Simulation summary

TiGeSb(0 0 1) in P4/nmm, No. 129, outermost layer Sb, subsurface Ti by r²SCAN → direction-averaged surface stress (tensile positive) 0.5 N/m
Mo2RuB2(1 1 0) in Pnnm, No. 58, outermost layer Ru, subsurface Mo by r²SCAN → direction-averaged surface stress (tensile positive) 2.2 N/m
CuPt2F12 in P-1, (016) surface, ending in 2 F (out of CuPt2F12) over PtF4 (out of CuPt2F12), CuPtF8 (out of CuPt2F12), CuPt2F10 (out of CuPt2F12) and CuPt2F12 by r²SCAN+rVV10 (remark: The work function lies outside the usual range, so it may be wrong) → direction-averaged surface stress (tensile positive) 0.0 N/m
HgCd3Te4(1 1 4) in P-4m2, No. 115, outermost layer HgCd3Te4, subsurface HgCd3Te4 by r²SCAN+rVV10 → direction-averaged surface stress (tensile positive) 0.3 N/m
SnBi3 in R-3m, (10-11) surface, ending in 2 Bi over SnBi by r²SCAN+rVV10 → direction-averaged surface stress (tensile positive) 0.5 N/m
Ni2VSn(1 0 0) in C2/m, No. 12, outermost layer half a layer of Sn, subsurface Ni by r²SCAN → direction-averaged surface stress (tensile positive) 3.6 N/m
NdOs4B4(1 1 0) in P42/n, No. 86, outermost layer half a layer of Nd, subsurface B by r²SCAN → direction-averaged surface stress (tensile positive) 0.4 N/m
YbPd2Si2 in I4/mmm, (001) surface, ending in half a plane of Yb over Si by r²SCAN → direction-averaged surface stress (tensile positive) 0.4 N/m
Ca2PtRhO6(0 1 0) in C2/m, No. 12, outermost layer Ca2PtRhO6, subsurface Ca2PtRhO6 by r²SCAN → direction-averaged surface stress (tensile positive) -0.4 N/m
K2Sn2O3(1 0 0) in I213, No. 199, outermost layer half a layer of K4O2, subsurface O by r²SCAN (remark: The ionisation energy lies outside the usual range, so it may be wrong) → direction-averaged surface stress (tensile positive) -1.0 N/m
L12 Ni3Pd in Pm-3m, (111) surface, ending in Ni3Pd over Ni3Pd by r²SCAN → direction-averaged surface stress (tensile positive) 1.6 N/m
UCuGa(0001) in P63/mmc, No. 194, outermost layer half a layer of U, subsurface CuGa by r²SCAN → direction-averaged surface stress (tensile positive) 2.0 N/m